Simulation summary

| compound | symmetry | system | functional | remark | result |
|---|---|---|---|---|---|
| bare β-Si3N4 (0001) surface | - | F atom (in F3Si; bonded to Si, and to Si of the surface) of reacted SiF4 (split into F3Si (on N and Si) and F (on Si)), at a coverage of 0.67/nm² | PBEsol ΔSCF on r²SCAN+rVV10 geometries | its lab check passed, but had no case like this; the surface is metastable, as it has a lower form; other products may be lower | F 1s binding energy (referenced to the vacuum level of the adsorbate-free surface, calibrated to one measured line) 694.61 eV |
| PtSi (platinum silicide) | Pnma, orthorhombic | isolated [100] wire in vacuum, 1.17 nm in diameter,, Pt20Si20 per period, 40 atoms in total | PBEsol on rescaled r²SCAN geometries | partly reconstructed from the ideal cut | density of states at the Fermi level 0.388 states/(eV atom) |
| SiC (silicon carbide) | F-43m, cubic | Al_i at the 90° C-core Shockley partial, Burgers vector 1/6⟨112⟩, line along ⟨110⟩, glide plane (111), core structure: glide set, with the double-period reconstruction, one defect per 12.3 Å of line | r²SCAN | this method missed its lab check in Si | segregation energy to the dislocation with EF at VBM + 0.52 eV, sign chosen so that positive means attraction 2.13 eV; segregation energy to the dislocation with EF at VBM + 1.72 eV, sign chosen so that positive means attraction 4.86 eV |
| two-Si-backed N dangling-bond trap near the Si3N4-on-Si(001) interface | - | 3.5 Å into the amorphous Si3N4 from interface 2, total charge 0, reaction: N• + H2 → N-H + H | HISS | one path at one site in one model; not checked against measurements | reaction energy referenced to isolated reactants, with the products fully separated -0.42 eV |
| aqueous cleavage of the Si-H bond of Si-H at a corner of a ten-atom cage cut from silicon and capped with H, as on a (111) face (a cluster model of silicon) by OH⁻ with N(CH3)4⁺ | - | associative alternative to the most favorable pathway found, 1 M etchant as a preformed complex, 3 added explicit waters | PBE0-D3(BJ)/SMD//B3LYP-D4 | this method missed its lab check | activation free energy at 25 °C (largest rise from the reactants or any earlier minimum) 73.5 kJ/mol |
| a-GeO2 | - | reaction Ge-O + NH3 → Ge-NH2 + H-O of one molecule with one Ge-O bond, attack at the Ge of one GeO4 unit, 1.77 Å bond taken as typical, leaving O shared by 2 Ge with a bridging angle of 113° | PBE0-D3(BJ) on r²SCAN+rVV10 geometries | the same calculation in r2SCAN+rVV10 missed its lab check on reaction energies; a learned potential made the glass; other bonds change too; the attacked bond doesn't fully break | energy change on reaction, starting from the free gas and the gas-free glass (negative when favoured) 0.53 eV |
| (2×1)-reconstructed Si0.5Ge0.5(100) with each dimer atom capped by a single Cl | - | O atom (in OH; bonded to H, and to Si of the surface) of reacted H2O2 (split into 2 × OH (on Si)), at a coverage of 0.82/nm² | PBEsol ΔSCF on r²SCAN+rVV10 geometries | not checked against measurements; one random arrangement of the alloy; other products may be lower | ΔBE(O 1s) vs. O bonded to H and O in H2O2(g) -3.14 eV |
| Ga_As near the Al2O3/cation-terminated In0.5Ga0.5As(001) interface | - | In0.5Ga0.5As side of interface 2 between the lower cation-terminated In0.5Ga0.5As(001) surface and Al2O3, depth 0.7 Å, site bonded to 2 Ga and 2 In | HSE | one site in one model; a metastable level; includes a wider rearrangement of the stack; the defect moves or rebonds away from this site; not converged with the cell's size; this method missed its lab check; includes rebonding | mass-weighted structural difference between the equilibrium geometries in charge states +1 and 0 11.2 amu^½ Å |
| non-crystalline In–Ga–Zn oxide with [In]:[Ga]:[Zn] = 2:1:3 | - | O atom (bonded to 1 In and 3 Zn; 1.75 Å from the defect) at an O vacancy (charge +2; the missing O was bonded to 2 In and 2 Zn; nearest metals Zn at 1.8 Å, In at 2.6 Å, Zn at 2.6 Å, In at 2.7 Å and In at 3.4 Å) | HSE06 on r²SCAN geometries | such values missed their lab check; a learned potential made the glass; includes a lasting rearrangement of the glass; the sign means little, as η is near 1 | ¹⁷O quadrupole coupling constant (C_Q) 2.82 MHz |
| low-density amorphous InGaZnO4 (5.53 g/cm³) | - | In atom (with a share of the trapped electrons; neighbours O at 2.14, 2.21, 2.22 and 2.36 Å; H at 1.96 Å; nearest metal Zn at 2.80 Å; 1.93 Å from the defect) at an O vacancy with one H 2.2 Å away (charge -1; as H on metal; the missing O was bonded to 2 In and 1 Ga; the metals nearest to the vacant site are In at 1.4 Å, In at 1.9 Å, Ga at 2.9 Å, Zn at 3.0 Å and Ga at 3.1 Å) | r²SCAN ΔSCF | not checked against measurements; a learned potential made the glass; it may ionize in a larger cell; metals trap two of the electrons, and in HSE06 such forms are almost never as stable as charge +1; without the cell's charged background, about 0.2 eV higher per unit of positive charge | In 3d chemical shift in binding energy, referenced to the average of all In sites in the defect-free film -0.43 eV |
| a free-standing (010) film of 6 cation layers cut from polar orthorhombic (Pca21) HfO2 | - | polar axis c, with 2 HCl taken up on each face per 26 Å² cell | PBEsol on r²SCAN+rVV10 geometries | not checked against measurements; the bare film is only metastable | ΔE_ads per HCl vs. the bare slab (exothermic if negative) -1.792 eV |
| ordered Hf0.5Zr0.5O2 | Pc, monoclinic | point defect N_i, net magnetization 0 μB (q = -1), 1 μB (q = -2) | DD-r²SCAN | one charge is never the lowest (negative U) | transition level ε(−1/−2) measured from the VBM 4.47 eV; transition level ε(−1/−2) measured down from the CBM 1.86 eV |
| solid Ba(C11H21N2)2 (C11H21N2 has SMILES CC(=CC(C)=NC(C)C)[N-]C(C)C) | - | molecular crystal, sp. gr. C2/c, Z(primitive) = 2, assumed isotypic with the Sr analogue | r²SCAN+rVV10//rev-vdW-DF2 | the same calculation in rev-vdW-DF2 missed its lab check on differences between like compounds | molar sublimation enthalpy Δ_subH_m(298 K) 151.9 kJ/mol |
| hydroxylated (001) surface of anatase TiO2 with 4.7 terminal OH groups per nm² | - | Br atom (in Br3Ti; bonded to Ti; accepting an H bond from O) of the adsorbed product of the step O-H* + TiBr4 → O-TiBr3* + HBr, at a coverage of 0.78/nm² | r²SCAN ΔSCF on r²SCAN+rVV10 geometries | not checked against measurements; the real surface's full reconstruction is left out; the product may have lower forms | EB(Br 3d5/2) − EB(Br 3d5/2, Br bonded to Ti in TiBr4 gas) -1.46 eV; Br 3d5/2 binding-energy shift excluding final-state relaxation, relative to Br bound to Ti in gaseous TiBr4 -0.41 eV; core-hole screening part of the Br 3d5/2 CLS relative to Br bonded to Ti in an isolated TiBr4 molecule -1.05 eV |
| N on Si's site near the interface of pseudomorphic Si0.75Ge0.25 on Si(001) | - | 0.3 Å into the Si from interface 1, at a site bonded to 4 Si, Fermi level at the VBM of Si0.75Ge0.25, against N2 molecules and Si | HSE | one site in one model; not checked against measurements | E^f (q = +1) 1.53 eV; E^f (q = 0) 1.66 eV; E^f (q = -1) 2.27 eV |
| gas-phase ion-pair formation e⁻ + Te(NHMe)(NEtMe) → Te(NHMe)⁻ + NEtMe⁺ (rearranged) + e⁻ | - | - | PBE0-D3(BJ)//ωB97X-D3(BJ) | not checked against measurements | thermochemical threshold Eth(0 K) 5.46 eV |
| non-crystalline In–Ga–Zn oxide with [In]:[Ga]:[Zn] = 1:1:2 | - | O atom (neighbours Ga at 1.91 Å (which has 3 O), Zn at 2.11 Å (4 O), In at 2.12 Å (5 O), In at 2.31 Å (6 O); 2.36 Å from the defect) at an O vacancy (charge 0; the missing O was bonded to 1 In, 1 Ga and 1 Zn; nearest metals Ga at 1.4 Å, In at 1.8 Å, Zn at 2.4 Å, Zn at 3.2 Å and Zn at 3.3 Å), 1 eV broadening applied, energy calibrant: measured ZnO peak | LAK with a full core hole on r²SCAN geometries | not checked against measurements; a learned potential made the glass | σ_peak (O K-edge absorption, 1st of 3 peaks) 0.71 Mb; oxygen K-edge photoabsorption cross section at peak 2 of 3 1.00 Mb; O K-edge XAS peak height (absolute cross section, 3rd of 3 peaks) 0.82 Mb |
| bare W(110) surface | - | ordered monolayer of the phosphonic acid C7H9O3P (R-PO(OH)2 → RPO3H* + ½ H2, R = benzyl), coverage 3.54 molecules nm⁻², 1 per surface cell | rev-vdW-DF2 | this kind of calculation missed its lab check; such tilts were far too large | tilt angle of the tails relative to the surface normal 65 degrees |
| amorphous In-Ga-O with In:Ga = 1:1 | - | In atom (bonded to 5 O; 2.67 Å from the defect) at an O vacancy (charge +2; the missing O was bonded to 3 In; nearest metals In at 2.7 Å, In at 2.7 Å, Ga at 2.8 Å, In at 2.9 Å and In at 3.2 Å) | HSE06 on r²SCAN geometries | such values missed their lab check, which had only other elements; a learned potential made the glass | indium-115 quadrupolar coupling C_Q -206 MHz |
| the aqueous cleavage of the Si-N bond of Si(OH)3-NH2 (a cluster model of silicon nitride) by HF2⁻ | - | 4 further explicit waters, etchant at 1 mol/L, associative path | DLPNO-CCSD(T)/CBS//B3LYP-D4 plus ωB97M-V/SMD solvation | this method missed its lab check; the change with temperature is unreliable; ωB97M-V's Si-N barriers are far below those from measured etch rates | log10 of the Eyring rate constant per bond (s⁻¹) at 80 °C and 1 M etchant 6.5 |
| amorphous In-Zn-O with In:Zn = 5:1 | - | O atom (of those within 4 Å) whose 1s level changes most at an O vacancy holding one H (charge +1) | r²SCAN ΔSCF | not checked against measurements; a learned potential made the glass; without the cell's charged background, about 0.2 eV higher per unit of positive charge; some sites include a lasting rearrangement of the glass | mean shift in O 1s core-electron binding energy (ΔCEBE) across 21 sites, measured from the oxygen average in the defect-free film 0.18 eV; O 1s core-level binding energy shift relative to the O average in the defect-free film (minimum over 21 sites) -0.30 eV; O 1s core-level binding energy shift relative to the O average in the defect-free film (maximum over 21 sites) 0.71 eV; ΔBE(O 1s) vs. the defect-free film's O mean, avg. of the 8 sites bonded to 3 In + 1 Zn 0.35 eV; O 1s BE shift vs. the defect-free film's O mean (average of the 9 sites with 4 In as bonded neighbors) 0.06 eV |
| aqueous [AsO2(C2O4)]³⁻ | - | trigonal pyramidal, singlet, ligand bound by 1 carboxyl O; ligand, in any protonation state: oxalate | B3LYP-D4/C-PCM with no outer waters | - | zero-point energy correction 76.5 kJ/mol; ligancy of As 3 |
| TiN/o-ZrO2/TiN stack in short circuit ((001)-oriented Pca2_1 film, Ti-terminated (111) electrodes) | - | 8 cation planes thick, rock-salt TiN strained to fit the film, abrupt single-domain model, polarization counted from cubic fluorite, with 1/2 N added for each outermost cation at its top interface, polarized away from the top interface | PBEsol with a finer k-mesh on r²SCAN+rVV10 geometries | the same calculation in HSE06 missed its lab check; a band edge is near the Fermi level in r2SCAN+rVV10, so carriers may spill into the film; electrons in the film probably pin an interface's barrier | electron Schottky barrier height with polarization pointing away from the interface 0.79 eV; electron Schottky barrier height with polarization pointing toward the interface 0.25 eV; depth of the valence-band maximum below the electrode Fermi level (P away from the interface) 3.07 eV; hole barrier height for polarization directed toward the interface 3.61 eV |
| Ir(CH2CHCH2) adsorbed on Al/Ir-terminated IrAl(110) precovered with 5.9 AlCl per nm² | - | 1.02 nm² cell | optB88-vdW//rev-vdW-DF2 | the same calculation in rev-vdW-DF2 missed its lab check on clean surfaces; an adsorbed state may be short-lived | formation energy relative to Ir(s), CH4(g) and H2(g) 1.60 eV; weakening of adsorption relative to the clean surface (positive if weaker) -1.36 eV |